α-lithium orthoborate, n-type carriers / r2SCAN with spin–orbit coupling / Seebeck coefficient α for a doping density of 1e+21/cm³ at 600 K -46 uV/K